Computed values

rutile TiO2 with 2 Al for Ti and 2 F for O in 8 formula units, lowest arrangement found, stress-free, space group Cm / DD-PBE0 on r²SCAN+rVV10 geometries (remark: not checked against measurements) / calculated VBM–CBM gap: 3.9 eV
TiO₂ in the anatase structure with Ti-site substitution of 7 Ge per 8 f.u., one SQS supercell relaxed to zero stress, P4̄2m symmetry / HSE06 on r²SCAN+rVV10 geometries (remark: not checked against measurements) / calculated VBM–CBM gap: 4.8 eV
polar orthorhombic (Pca21) ZrO₂ with Ce on 6.25% of the cation sites, film orientation (001), +2% biaxial strain, Zr₃₀Ce₂O₆₄ simulation cell, one quasi-random structure / LDA (remark: not checked against measurements) / calculated VBM–CBM gap (counting any defect levels): 2.1 eV
sphalerite-type AlN with Gd occupying 41.7% of the cation sublattice, σ = 0, single SQS configuration, Al₂₈Gd₂₀N₄₈ / r²SCAN (remark: the same calculation in HSE06 missed its lab check; 4f levels left out) / calculated VBM–CBM gap (counting any defect levels): 2.4 eV
tetragonal (P42/nmc) ZrO2 with Gd on 6.25% of the cation sites and compensating vacancies on 1.56% of the O sites, clamped to the polar phase's (111) plane at -3% biaxial strain, in its own lowest orientation, one quasi-random Zr30Gd2O63 cell / HSE06 on r²SCAN+rVV10 geometries (remark: not checked against measurements; the tetragonal cell is distorted, and is tetragonal only on average; 4f levels left out) / calculated VBM–CBM gap (counting any defect levels): 5.6 eV
O-deficient La-doped monoclinic ZrO₂ (P21/c), 6.25% of cations replaced by La, 1.56% of O sites vacant to balance the dopant and 3.12% more vacant and uncompensated, σ = 0, single SQS configuration, Zr₃₀La₂O₆₁ / r²SCAN (remark: not checked against measurements) / calculated VBM–CBM gap (counting any defect levels): 0.7 eV
rutile (101) TiO₂/HfO₂ SL, 1 cation layers alternating with 1, unstressed Pc phase / LDA (remark: not checked against measurements) / calculated VBM–CBM gap: 2.4 eV
wurtzite-structure AlN with 16.7% of its cation sites occupied by La, (0001) film, in-plane biaxial strain +3%, a single quasi-random Al₄₀La₈N₄₈ configuration, best (lowest) unconstrained path found for reversing P in 48 f.u. / HSE06 on r²SCAN+rVV10 geometries / calculated VBM–CBM gap (at the transition state): 3.2 eV
calcium-doped tetragonal ZrO₂ (space group P42/nmc) with Ca on 6.25% of its cation sites and compensating vacancies on 3.12% of its O sites, polar-phase (111) in-plane lattice, ε_∥ = +2%, this phase in its lowest-energy epitaxial orientation, single quasirandom Zr₃₀Ca₂O₆₂ supercell / PBEsol (remark: not checked against measurements; the tetragonal cell is distorted, and is tetragonal only on average) / calculated VBM–CBM gap (counting any defect levels): 3.9 eV
wurtzite GaN with Er on 33.3% of the cation sites, stress-free, one quasi-random Ga32Er16N48 cell / HSE06 (remark: this method missed its lab check; 4f levels left out) / calculated VBM–CBM gap (counting any defect levels): 3.0 eV
Ruddlesden–Popper (RP) compound Sr₂TiO₄, I4/mmm phase, (001) film, biaxial strain of -2% / HSE06 on r²SCAN+rVV10 geometries (remark: not checked against measurements) / calculated VBM–CBM gap: 3.7 eV
α-PbO2-type TiO2 with 2 Ca for Ti and 2 O vacancies in 8 formula units, lowest arrangement found, stress-free, space group P1 / HSE06 on r²SCAN+rVV10 geometries (remark: not checked against measurements; the α-PbO2-type cell is probably only metastable; the α-PbO2-type cell is partly reconstructed; the α-PbO2-type cell's phonons weren't tested) / calculated VBM–CBM gap: 4.5 eV
Lu,Nb-codoped polar orthorhombic HfO₂ (Pca2₁) with 6.25% Lu and 6.25% Nb on the cation sites, zero stress, single Hf₂₈Lu₂Nb₂O₆₄ SQS cell, homogeneous polarization switching with polar and spacer layers interchanged / HSE06 on r²SCAN+rVV10 geometries (remark: another path to the same state is lower) / calculated VBM–CBM gap (at the transition state): 5.1 eV
orthorhombic antipolar ZrO₂ (space group No. 61, Pbca) containing erbium on 18.8% of its cation sites and charge-balancing oxygen vacancies on 4.69% of its O sites, σ = 0, single SQS configuration, Zr₂₆Er₆O₆₁ / HSE06 on r²SCAN+rVV10 geometries (remark: not checked against measurements; the antipolar phase is strongly distorted; a more distorted form of the stress-free antipolar phase is lower; 4f levels left out) / calculated VBM–CBM gap (counting any defect levels): 5.0 eV
GaN in the sodium chloride structure with Zn occupying 4.17% of the cation positions and O occupying 4.17% of the anion positions, σ = 0, single SQS configuration, Ga₄₆Zn₂N₄₆O₂ / HSE06 on r²SCAN+rVV10 geometries (remark: this method missed its lab check) / calculated VBM–CBM gap (counting any defect levels): 2.0 eV
polar orthorhombic (Pca21) HfO2 with N on 3.12% of the anion sites and compensating vacancies on 1.56% of the O sites, (111) film at +2% biaxial strain, Hf32O61N2 cell / HSE06 on r²SCAN+rVV10 geometries (remark: not checked against measurements) / calculated VBM–CBM gap (counting any defect levels): 4.8 eV
polar orthorhombic (Pca2_1) Hf₀.₅Zr₀.₅O₂, Si on 6.25% of cation sites, uncompensated O vacancies on 3.12% of O sites, zero pressure, single Hf₁₅Zr₁₅Si₂O₆₂ SQS realization, uniform (no nucleation or domain walls) switching via Pbcm with through-plane O displacement past the cations / HSE06 on r²SCAN+rVV10 geometries (remark: the polar phase is strongly distorted) / calculated VBM–CBM gap (at the transition state): 1.7 eV
zinc blende GaN co-doped with 8.33% Zn and 8.33% Ti on the cation sites, σ = 0, single SQS configuration, Ga₄₀Zn₄Ti₄N₄₈ / HSE06 on r²SCAN+rVV10 geometries (remark: this method missed its lab check) / calculated VBM–CBM gap (counting any defect levels): 2.8 eV
P21/c-phase Hf₀.₅Zr₀.₅O₂ with 6.25% of cation sites La, 6.25% of cation sites Y and 3.12% of O sites vacant to compensate charge, σ = 0, single SQS configuration, Hf₁₄Zr₁₄La₂Y₂O₆₂ / HSE06 on r²SCAN+rVV10 geometries (remark: not checked against measurements) / calculated VBM–CBM gap (counting any defect levels): 5.0 eV
Y,Ta-codoped polar orthorhombic ZrO₂ (Pca2₁) with 6.25% Y and 6.25% Ta on the cation sites, zero pressure, single Zr₂₈Y₂Ta₂O₆₄ SQS realization, uniform (no nucleation or domain walls) switching via Pbcm with through-plane O displacement past the cations / HSE06 on r²SCAN+rVV10 geometries / calculated VBM–CBM gap (at the transition state): 5.2 eV
wurtzite ZnO with Mg on 16.7% of the cation sites, (0001) film at -2% biaxial strain, one quasi-random Zn40Mg8O48 cell, uniform polarization reversal through the layered hexagonal structure / HSE06 on r²SCAN+rVV10 geometries / calculated VBM–CBM gap (at the transition state): 3.0 eV
zinc blende AlN co-doped with 25% Zn and 8.33% W on the cation sites, σ = 0, single SQS configuration, Al₃₂Zn₁₂W₄N₄₈ / HSE06 on r²SCAN+rVV10 geometries (remark: this method missed its lab check) / calculated VBM–CBM gap (counting any defect levels): 2.0 eV
lanthanum-doped tetragonal Hf₀.₅Zr₀.₅O₂ (space group P42/nmc) with La on 12.5% of its cation sites and compensating vacancies on 3.12% of its O sites, polar-phase (001) in-plane lattice, ε_∥ = 0%, this phase in its lowest-energy epitaxial orientation, single quasirandom Hf₁₄Zr₁₄La₄O₆₂ supercell / r²SCAN (remark: not checked against measurements; the tetragonal cell is distorted, and is tetragonal only on average) / calculated VBM–CBM gap (counting any defect levels): 4.3 eV
polar orthorhombic (Pca21) HfO2 with Ce on 6.25% of the cation sites, (111) film at -3% biaxial strain, one quasi-random Hf30Ce2O64 cell, lowest unconstrained path found for polarization reversal in 32 formula units / HSE06 on r²SCAN+rVV10 geometries (remark: the saddle is unconfirmed) / calculated VBM–CBM gap (at the transition state): 4.0 eV
wurtzite-structure ZnO with 50% of its cation sites occupied by Be, σ = 0, single SQS configuration, Zn₂₄Be₂₄O₄₈ / HSE06 (remark: this method missed its lab check) / calculated VBM–CBM gap (counting any defect levels): 4.3 eV
sphalerite-type Al₀.₇₅Sc₀.₂₅N with Lu occupying 2.08% of the cation sublattice, σ = 0, single SQS configuration, Al₃₅Sc₁₂LuN₄₈ / r²SCAN (remark: the same calculation in HSE06 missed its lab check) / calculated VBM–CBM gap (counting any defect levels): 3.3 eV
layered hexagonal (held flat) GaN with Mg on 33.3% of the cation sites and Nb on 16.7% of the cation sites, stress-free, one quasi-random Ga24Mg16Nb8N48 cell / LDA (remark: the same calculation in HSE06 missed its lab check) / calculated VBM–CBM gap (counting any defect levels): 1.2 eV
2L WSe₂ (3R, AbA/BcB), compressive normal stress of 1 GPa across the layers, letters run bottom to top, capital letters denote anions / rev-vdW-DF2 (remark: not checked against measurements) / calculated VBM–CBM gap: 1.3 eV
polar orthorhombic (Pca21) HfO₂ with Ca on 3.12% of the cation sites and compensating vacancies on 1.56% of the O sites, film orientation (001), -3% biaxial strain, Hf₃₁CaO₆₃ simulation cell, one quasi-random structure / HSE06 on r²SCAN+rVV10 geometries (remark: not checked against measurements) / calculated VBM–CBM gap (counting any defect levels): 5.2 eV
wurtzite GaN co-doped with Mg (16.7% of cation sites) and Nb (8.33% of cation sites), σ = 0, single SQS configuration, Ga₃₆Mg₈Nb₄N₄₈ / HSE06 (remark: this method missed its lab check) / calculated VBM–CBM gap (counting any defect levels): 2.8 eV
wurtzite-structure GaN with 8.33% of its cation sites occupied by Lu, (0001) thin film, in-plane biaxial strain -1%, one Ga₄₄Lu₄N₄₈ quasirandom supercell, homogeneous ferroelectric switching along the path through the planar h-BN-like configuration / HSE06 on r²SCAN+rVV10 geometries / calculated VBM–CBM gap (at the transition state): 3.3 eV
monoclinic (P21/c) ZrO2 with Y on 9.38% of the cation sites and V on 9.38% of the cation sites, stress-free, one quasi-random Zr26Y3V3O64 cell / r²SCAN+rVV10 (remark: not checked against measurements) / calculated VBM–CBM gap (counting any defect levels): 2.3 eV